Within our DFT code (r2SCAN), ZnO grown in a hydrogen ambient (10^−0.5 bar, 1000 °C, anion share 0.9) with Li at a doping level of 10^18.3 cm⁻³ and given a post-growth anneal at 800 °C (remark: hydrogen from H2 or its compound with the anion, whichever gives it the lower chemical potential) is found to have an electron chemical potential at 300 K of 0.164 eV, a log10 concentration at the solubility limit (at./cm³) of 20.82 and a solute supersaturation Δμ of -1.07 eV.
Within our DFT code (r2SCAN), cubic GaN, doped with 10^15.8 cm⁻³ Mg, grown at 1150 °C with anion share 0.8 and 10^−1 bar of hydrogen, annealed at 800 °C (remark: hydrogen from H2 or its compound with the anion, whichever gives it the lower chemical potential) is found to have an electron chemical potential at 300 K of 0.250 eV and an acceptor level above the valence band maximum of 0.127 eV.
GeO2 grown in a hydrogen ambient (10^−1 bar, 800 °C, anion share 1) with Ga at a doping level of 10^15 cm⁻³ was studied in VASP (PBEsol with hybrid band edges) (remark: hydrogen from H2 or its compound with the anion, whichever gives it the lower chemical potential), where its electron chemical potential at 300 K equals 3.36 eV, its acceptor level above the valence band maximum equals 0.178 eV, its log10 of the compensating charge density in cm⁻³ equals 15, its log10 concentration at the solubility limit (at./cm³) equals 17.96 and its solute supersaturation Δμ equals -1.25 eV.